DFT results

ωB97X-D3(BJ) gives the gas-phase insertion Ti(N(CH3)2)2Cl2 + SiF2 → Ti(N(CH3)2)2(SiClF2)Cl a Ti-Cl distance (broken bond, in the product) of 3.69 Å, a Ti-Cl Mayer bond order (broken bond, in the product) of 0.05, a Ti-Si distance (new bond in the product) of 2.50 Å, a Ti-Si Mayer bond order (new bond in the product) of 0.90, a Si-Cl distance (new bond in the product) of 2.08 Å and a Si-Cl Mayer bond order (new bond in the product) of 1.08. ωB97X-D3(BJ) predicts that the reactant complex of the gas-phase ligand exchange TiH(N(CH3)2)2Cl + SiH4 → TiH2(N(CH3)2)2 + SiH3Cl (singlet) has a Ti-Cl distance (bond that the reaction breaks) of 2.25 Å, a Ti-Cl Mayer bond order (bond that the reaction breaks) of 0.97, a Si-H distance (bond that the reaction breaks) of 1.49 Å, a Si-H Mayer bond order (bond that the reaction breaks) of 0.92, a Ti-H distance (bond that the reaction forms) of 2.90 Å and a Ti-H Mayer bond order (bond that the reaction forms) of 0.04. ωB97X-D3(BJ) predicts that the transition state for the protolysis reaction Ti(CH₃)Cl₃ + (CH₃)₂NNH₂ → Ti(CH₃N(CH₃)NH)(CH₃)Cl₂ + HCl in the gas phase (on the singlet surface) has a Ti-Cl distance (breaking bond) of 3.60 Å, a Ti-Cl Mayer bond order (breaking bond) of 0.12, a H-N distance (breaking bond) of 1.11 Å, a H-N Mayer bond order (breaking bond) of 0.67, a Ti-N distance (forming bond) of 2.07 Å and a Ti-N Mayer bond order (forming bond) of 1.08.